Computed values

an extra Rh atom in amorphous Ta36Si14N50 (relaxed from the largest voids, mean over sites) was studied in r2SCAN (remark: this method missed its lab check; a learned potential made the glass; the glass settled further at some sites; single hops understate the barrier to diffusion), where its lowest barrier for a single hop equals 1.38 eV and its insertion energy at the transition state of the easiest hop, with respect to bulk Rh equals 1.21 eV. tantalum interstitial in amorphous W$_{4}$N (largest interstitial voids as initial sites, relaxed, arithmetic mean over sites) was studied in PBEsol on r2SCAN geometries (remark: the same calculation in r2SCAN missed its lab check; a learned potential made the glass; single hops understate the barrier to diffusion), where its lowest barrier for a single hop equals 2.81 eV and its insertion energy at the transition state of the easiest hop, with respect to bulk Ta equals 2.99 eV. Within r2SCAN, an extra Nb atom in amorphous Ta2N (relaxed from the largest voids, mean over sites) (remark: this method missed its lab check; a learned potential made the glass; other atoms move most in some hops; the glass settled further at some sites; single hops understate the barrier to diffusion) is found to have a lowest barrier for a single hop of 2.30 eV and an insertion energy at the transition state of the easiest hop, with respect to bulk Nb of 2.05 eV. ruthenium interstitial in amorphous Mo$_{2}$C (largest interstitial voids as initial sites, relaxed, arithmetic mean over sites) was studied in RPBE on r2SCAN geometries (remark: the same calculation in r2SCAN missed its lab check; a learned potential made the glass; single hops understate the barrier to diffusion), where its lowest barrier for a single hop equals 2.06 eV and its insertion energy at the transition state of the easiest hop, with respect to bulk Ru equals 2.94 eV. Within PBEsol on r2SCAN geometries, rhodium interstitial in amorphous Ta$_{4}$N$_{5}$ (largest interstitial voids as initial sites, relaxed, arithmetic mean over sites) (remark: the same calculation in r2SCAN missed its lab check; a learned potential made the glass; the glass settled further at some sites; single hops understate the barrier to diffusion) is found to have a lowest barrier for a single hop of 1.25 eV and an insertion energy at the transition state of the easiest hop, with respect to bulk Rh of 1.43 eV. titanium interstitial in amorphous W$_{2}$N (largest interstitial voids as initial sites, relaxed, arithmetic mean over sites) was studied in PBEsol on r2SCAN geometries (remark: the same calculation in r2SCAN missed its lab check; a learned potential made the glass; other atoms move most in some hops; the glass settled further at some sites; a lower path may be missing; single hops understate the barrier to diffusion), where its lowest barrier for a single hop equals 2.00 eV and its insertion energy at the transition state of the easiest hop, with respect to bulk Ti equals 0.06 eV. ruthenium interstitial in amorphous ZrB$_{2}$ (largest interstitial voids as initial sites, relaxed, arithmetic mean over sites) was studied in RPBE on r2SCAN geometries (remark: the same calculation in r2SCAN missed its lab check; a learned potential made the glass; some hops end in hardly any well; single hops understate the barrier to diffusion), where its lowest barrier for a single hop equals 1.80 eV and its insertion energy at the transition state of the easiest hop, with respect to bulk Ru equals 1.55 eV. tungsten interstitial in amorphous Ta$_{75}$Si$_{25}$ (largest interstitial voids as initial sites, relaxed, arithmetic mean over sites) was studied in PBEsol on r2SCAN geometries (remark: the same calculation in r2SCAN missed its lab check; a learned potential made the glass; single hops understate the barrier to diffusion), where its lowest barrier for a single hop equals 1.34 eV and its insertion energy at the transition state of the easiest hop, with respect to bulk W equals 2.78 eV. Within PBEsol on r2SCAN geometries, an extra Si atom in amorphous Ti42Si8N50 (relaxed from the largest voids, mean over sites) (remark: the same calculation in r2SCAN missed its lab check; a learned potential made the glass; other atoms move most in some hops; the glass settled further at some sites; single hops understate the barrier to diffusion) is found to have a lowest barrier for a single hop of 0.87 eV and an insertion energy at the transition state of the easiest hop, with respect to bulk Si of 1.03 eV. Within PBEsol on r2SCAN geometries, tungsten interstitial in amorphous Zr$_{41}$Si$_{11}$N$_{48}$ (largest interstitial voids as initial sites, relaxed, arithmetic mean over sites) (remark: the same calculation in r2SCAN missed its lab check; a learned potential made the glass; single hops understate the barrier to diffusion) is found to have a lowest barrier for a single hop of 1.48 eV and an insertion energy at the transition state of the easiest hop, with respect to bulk W of 2.59 eV. Within PBEsol on r2SCAN geometries, tungsten interstitial in amorphous NbN (largest interstitial voids as initial sites, relaxed, arithmetic mean over sites) (remark: the same calculation in r2SCAN missed its lab check; a learned potential made the glass; the glass settled further at some sites; some hops don't start from their lowest state; single hops understate the barrier to diffusion) is found to have a lowest barrier for a single hop of 1.92 eV and an insertion energy at the transition state of the easiest hop, with respect to bulk W of 2.84 eV. Within r2SCAN, antimony interstitial in amorphous WN (largest interstitial voids as initial sites, relaxed, arithmetic mean over sites) (remark: this method missed its lab check; a learned potential made the glass; a lower path may be missing; the glass settled further at some sites; single hops understate the barrier to diffusion) is found to have a lowest barrier for a single hop of 2.51 eV and an insertion energy at the transition state of the easiest hop, with respect to bulk Sb of 4.40 eV. an extra W atom in amorphous W50Si20N30 (relaxed from the largest voids, mean over sites) was studied in r2SCAN (remark: this method missed its lab check; a learned potential made the glass; the glass settled further at some sites; other atoms move most in some hops; single hops understate the barrier to diffusion), where its lowest barrier for a single hop equals 1.74 eV and its insertion energy at the transition state of the easiest hop, with respect to bulk W equals 2.36 eV. molybdenum interstitial in amorphous NbN (largest interstitial voids as initial sites, relaxed, arithmetic mean over sites) was studied in RPBE on r2SCAN geometries (remark: the same calculation in r2SCAN missed its lab check; a learned potential made the glass; the glass settled further at some sites; other atoms move most in some hops; single hops understate the barrier to diffusion), where its lowest barrier for a single hop equals 1.59 eV and its insertion energy at the transition state of the easiest hop, with respect to bulk Mo equals 2.57 eV. Within r2SCAN, tantalum interstitial in amorphous Ru$_{37}$Ta$_{37}$N$_{26}$ (largest interstitial voids as initial sites, relaxed, arithmetic mean over sites) (remark: this method missed its lab check; a learned potential made the glass; single hops understate the barrier to diffusion) is found to have a lowest barrier for a single hop of 2.04 eV and an insertion energy at the transition state of the easiest hop, with respect to bulk Ta of 2.28 eV. Within r2SCAN, an extra Ga atom in amorphous WN (relaxed from the largest voids, mean over sites) (remark: this method missed its lab check; a learned potential made the glass; some hops end in hardly any well; the glass settled further at some sites; a lower path may be missing; other atoms move most in some hops; single hops understate the barrier to diffusion) is found to have a lowest barrier for a single hop of 1.90 eV and an insertion energy at the transition state of the easiest hop, with respect to bulk Ga of 2.64 eV.